DFT results

formula	case	method	remark	D_0 [eV]
F atom loss from gaseous SF3Br to form SF2Br	-	PBE0-D3(BJ)//ωB97X-D3(BJ)	not checked against measurements	3.57
reaction Se(NH2)2(g) → Se(NH2)(g) + NH2(g)	-	ωB97M-V//ωB97X-D3(BJ)	not checked against measurements	2.29
gas-phase dissociation PhNHMe → C7H8N (SMILES C[N]c1ccccc1) + H	parent molecule: N-methylaniline	CCSD(T)//ωB97X-D3(BJ)	not checked against measurements	3.77
gas-phase dissociation Te(iPr)F → TeF + iPr	-	r2SCAN-D4//ωB97X-D3(BJ)	not checked against measurements	1.96
the gas-phase dissociation PS → P + S	-	B2GP-PLYP-D3(BJ)//ωB97X-D3(BJ)	not checked against measurements	4.38
the gas-phase dissociation SiCl3(Me-amd) → SiCl2(Me-amd) + Cl	Me-amd: N,N'-dimethylacetamidinato	r2SCAN-D4//ωB97X-D3(BJ)	not checked against measurements	4.47
the gas-phase dissociation BMe(NEt2) → BMe + NEt2	-	B2GP-PLYP-D3(BJ)//ωB97X-D3(BJ)	not checked against measurements	4.19
gas-phase dissociation AsH2(NHMe) → AsH2 + NHMe	-	PBE0-D3(BJ)//ωB97X-D3(BJ)	not checked against measurements	2.42
gas-phase dissociation Ni(EtCp)H → NiH + EtCp	-	B2GP-PLYP-D3(BJ)//ωB97X-D3(BJ)	not checked against measurements; spin-contaminated	3.09
gas-phase dissociation SiF4(thf) → SiF3(thf) + F	thf: tetrahydrofuran	PBE0-D3(BJ)//ωB97X-D3(BJ)	not checked against measurements	6.58
the gas-phase dissociation AlCl(NMe2) → Al(NMe2) + Cl	-	CCSD(T)//ωB97X-D3(BJ)	not checked against measurements	3.29
gas-phase dissociation Ga(OiPr) → Ga + OiPr	-	ωB97M-V//ωB97X-D3(BJ)	not checked against measurements	4.10